DFT results

At the optB88-vdW//r2SCAN+rVV10 level, the reaction O-H* + Ru(EtCp)2 → O-Ru(EtCp)* + EtCpH (Ru(EtCp)2 = bis(ethylcyclopentadienyl)ruthenium) at a full inhibitor layer of bis(dimethylamino)dimethylsilane (bound by SiMe2(NMe2)2 + H* → SiC4H12N* + C2H7N; 0.7 per nm²) on SiOCH model surface of methylated a-SiO₂ (2.8 Si-CH₃/nm², 1.4 OH/nm²) (cell footprint 1.45 nm²) (remark: not checked against measurements; an unconfirmed saddle; one patch of a glass that a learned potential made; the slab may have a lower form) shows a transition-state energy (relative to the separated reactants) of 1.25 eV, an activation barrier (from the adsorbed state) of 2.28 eV and a shift of the transition-state energy by the inhibitor (inhibited less uninhibited surface, each at its best site) of 0.44 eV.